Calculations on the reaction Si-H + H2 → Si-H + H2 of one molecule with one Si-H bond in a-Si:H with C_H = 10 at.% (simulation cell: H₁₂Si₁₀₈) (at one 1.49 Å bond picked as typical, with the attacked Si bonded to 1 H and 3 Si, and the leaving H to 1 Si, in the product) with r2SCAN+rVV10 (remark: a learned potential made the glass) yield a Bader charge on Si at the site of attack of 0.77 e and a Bader charge q of the attacking H from the incoming molecule of -0.62 e.
Calculations on the reaction Si-F + HF → Si-F + HF of one molecule with one Si-F bond in FSG dielectric (SiOF) with [F] = 7 at.% (Si₃₆F₈O₆₈) (at one 1.58 Å bond picked as typical, with the attacked Si bonded to F at 1.58, O at 1.60, O at 1.60 and O at 1.61 Å, and the leaving F to 1 Si, with the molecule beside it, before it reacts) with r2SCAN+rVV10 (remark: the glass is a bond-switching model) yield a Bader charge on Si at the site of attack of 3.28 e, a Bader charge on the leaving F atom of -0.85 e, a Bader charge on the F atom of the molecule of -0.79 e and a QTAIM charge of the transferred H atom of 0.76 e.